[r²SCAN ΔSCF on r²SCAN+rVV10 geometries] silanol-terminated SiO2 (α-cristobalite, (101) face) with 4.9 single ≡Si–OH sites per nm², Si atom (in C4H13N2O3Si; bonded to H and 2 N, and to O of the surface) of the adsorbed product of the step O-SiH(NMe2)2* + O3 → O-SiH(NMe2)(NMeCH2-OOOH)* (earlier: SiH(NMe2)3 binds at O-H and loses NMe2 as HNMe2), at a coverage of 0.61/nm² (remark: its lab check passed, but had no case like this; the product may have lower forms): core-level Si 2p3/2 binding energy (from the vacuum level of the adsorbate-free surface, calibrated to one measured line) = 107.45 eV, core-level Si 2p3/2 binding-energy shift (relative to the substrate's own line) = -1.19 eV, initial-state part of the Si 2p3/2 shift (relative to the substrate's own line) = -0.89 eV, final-state (screening) part of the Si 2p3/2 shift (relative to the substrate's own line) = -0.30 eV
[HSE06 ΔSCF on r²SCAN+rVV10 geometries] beta-Si3N4 (10-10) (clean surface), surface Si atom (bonded to 3 N, and to Cl of the adsorbate; 0.4 Å above the adsorbate-free surface's top heavy atom) beside reacted SiMe3Cl (split into C3H9Si (on N) and Cl (on Si)), at a coverage of 0.76/nm² (remark: its lab check passed, but had no case like this; other products may be lower): core-level Si 2p3/2 binding energy (from the vacuum level of the adsorbate-free surface, calibrated to one measured line) = 108.11 eV, core-level Si 2p3/2 binding-energy shift (relative to the substrate's own line) = 0.67 eV
[HSE06 ΔSCF on r²SCAN+rVV10 geometries] (2×1)-reconstructed Si0.5Ge0.5(100) with each dimer atom capped by a single Cl, surface Si atom (bonded to Cl and Ge, and to 2 O of the adsorbate; 1.2 Å below the adsorbate-free surface's top heavy atom) beside reacted O3 (split into 2 × O (on Si) and O (on Ge and Si)), at a coverage of 0.82/nm² (remark: one random arrangement of the alloy; other products may be lower): core-level Si 2p3/2 binding energy (from the vacuum level of the adsorbate-free surface, calibrated to one measured line) = 107.36 eV, core-level Si 2p3/2 binding-energy shift (relative to the substrate's own line) = 1.92 eV
[HSE06 ΔSCF on r²SCAN+rVV10 geometries] clean m-HfO2(001), Si atom (bonded to H and 3 C, and to Hf of the surface) of intact adsorbed SiHMe3, at a coverage of 0.95/nm² (remark: its lab check passed, but had no case like this; the surface is metastable, as it has a lower form; at best metastable, as a reacted form is lower): core-level Si 2p3/2 binding energy (from the vacuum level of the adsorbate-free surface, calibrated to one measured line) = 106.43 eV
[HSE06 ΔSCF on r²SCAN+rVV10 geometries] bare AlN(10-10), Si atom (bonded to 3 H and N) of intact adsorbed SiH3(NiPr2), coverage 1.08 per nm² (remark: its lab check passed, but had no case like this; at best metastable, as a reacted form is lower): core-level Si 2p3/2 binding energy (from the vacuum level of the adsorbate-free surface, calibrated to one measured line) = 106.96 eV
[HSE06 ΔSCF on r²SCAN+rVV10 geometries] amorphous Si2N2O with 1.7 NH2, 3.4 OH and 3.4 NH per nm², surface Si atom (bonded to O and 3 N, and to O of the adsorbate; 1.9 Å below the adsorbate-free surface's top heavy atom) beside intact adsorbed hexafluoroacetylacetone (enol), coverage 0.85 per nm² (remark: its lab check passed, but had no case like this; one small patch, and a learned potential made the glass; the surface is metastable, as it has a lower form; at best metastable, as a reacted form is lower): core-level Si 2p3/2 binding energy (from the vacuum level of the adsorbate-free surface, calibrated to one measured line) = 107.90 eV, core-level Si 2p3/2 binding-energy shift (relative to the substrate's own line) = 1.20 eV
[HSE06 ΔSCF on r²SCAN+rVV10 geometries] bare Si(111), with adatoms and rest atoms (2×2), surface Si atom (bonded to 3 Si, and to C of the adsorbate; 0.3 Å above the adsorbate-free surface's top heavy atom) beside reacted AlMe2Cl (split into CH3AlCl (on Si) and CH3 (on Si)), coverage 0.65 per nm² (remark: its lab check passed, but had no case like this; the real surface's full reconstruction is left out; other products may be lower): core-level Si 2p3/2 binding energy (from the vacuum level of the adsorbate-free surface, calibrated to one measured line) = 104.54 eV, core-level Si 2p3/2 binding-energy shift (relative to the substrate's own line) = 0.44 eV
[RPBE ΔSCF on r²SCAN+rVV10 geometries] bare Pt(111) surface, Si atom (in C3H9Si; bonded to 3 C, and to Pt of the surface) of the adsorbed product of the step SiHMe3 → SiMe3* + H*, at a coverage of 0.94/nm² (remark: its lab check passed, but had no case like this; the program warned about the relaxation's electronic state; the product may have lower forms): core-level Si 2p3/2 binding energy (from the Fermi level, calibrated to one measured line) = 99.06 eV
[HSE06 ΔSCF on r²SCAN+rVV10 geometries] beta-Ga2O3 (010) (clean surface), Si atom (in C4H12NSi; bonded to N and 2 C, and to O of the surface) of reacted SiMe2(NMe2)2 (split into C4H12NSi (on Ga and O) and C2H6N (on Ga)), at a coverage of 0.73/nm² (remark: its lab check passed, but had no case like this; the surface is metastable, as it has a lower form; other products may be lower): core-level Si 2p3/2 binding energy (from the vacuum level of the adsorbate-free surface, calibrated to one measured line) = 107.75 eV
[r²SCAN ΔSCF on r²SCAN+rVV10 geometries] clean CoSi2(111) with the surface stacking sequence Si/Co/Si, surface Si atom (bonded to 3 Co and Si, and to Cl and Mo of the adsorbate; 0.1 Å above the adsorbate-free surface's top heavy atom) beside reacted MoOCl4 (split into Cl2MoO (on Co and Si), Cl (on Si) and Cl (on Co and Si)), at a coverage of 0.91/nm² (remark: its lab check passed, but had no case like this; other products may be lower): core-level Si 2p3/2 binding energy (from the Fermi level, calibrated to one measured line) = 99.76 eV, core-level Si 2p3/2 binding-energy shift (relative to the substrate's own line) = 0.37 eV, initial-state part of the Si 2p3/2 shift (relative to the substrate's own line) = 0.34 eV, final-state (screening) part of the Si 2p3/2 shift (relative to the substrate's own line) = 0.03 eV
[RPBE ΔSCF on r²SCAN+rVV10 geometries] bare Pnma-NiSi(010) (shortest cell edge along b), surface Si atom (bonded to 4 Ni and Si, and to O of the adsorbate; 0.1 Å above the adsorbate-free surface's top heavy atom; one of 2 alike) beside intact adsorbed SO2, at a coverage of 0.89/nm² (remark: its lab check passed, but had no case like this; the thin slab distorts; the surface is metastable, as it has a lower form): core-level Si 2p3/2 binding energy (from the Fermi level, calibrated to one measured line) = 99.91 eV, core-level Si 2p3/2 binding-energy shift (relative to the substrate's own line) = 0.23 eV
[HSE06 ΔSCF on r²SCAN+rVV10 geometries] hydroxyl-covered anatase TiO2(001) with a terminal OH density of 4.7 × 10¹⁴ cm⁻², Si atom (bonded to 3 O and C, and to O of the surface) of intact adsorbed Si(nPr)(OMe)3, at a coverage of 0.78/nm² (remark: its lab check passed, but had no case like this; the real surface's full reconstruction is left out): core-level Si 2p3/2 binding energy (from the vacuum level of the adsorbate-free surface, calibrated to one measured line) = 107.50 eV